Compound & Symmetry & Case & Functional & Remark & Result & lab value \\
\hline
TaNbBi2 & Imm2 & - & BLYP & doubtful: it includes the strain energy of another functional's geometry & formation energy from the elements 0.6 eV per atom & - \\
Lu2IrNi & Fm-3m & - & PET-OMat-S (machine-learned potential) & - & mean atomic volume 18 Å³/atom & - \\
Fe3NiN & Pm-3m & under uniaxial strain of -1.5% in the [110] direction & GGA-PBEsol & - & mean atomic volume 10 Å³/atom & - \\
HgZnS2 & Cm & under biaxial strain of -0.8% in the (001) plane & GGA-PBE & - & effective mass of electrons 0.07 m0 & - \\
HgZn3S4 & Pm & under biaxial strain of +3% in the (010) plane & r²SCAN & without LO-TO splitting & top zone-centre optical mode 322 cm^-1 & - \\
2H-AlN & - & - & GW (G0W0 from PBE) & - & theoretical minimum direct band gap 5.992 eV & band gap = 6.2 eV (2H, 300 K) \\
Ni4SiGe3 & Pm & - & MACE-MPA-0 (machine-learned potential) & - & mean atomic volume 13 Å³/atom & - \\
Pt4SiGe3 & Pm & under biaxial strain of +1% in the (100) plane & GGA-PBEsol & - & mean atomic volume 16 Å³/atom & - \\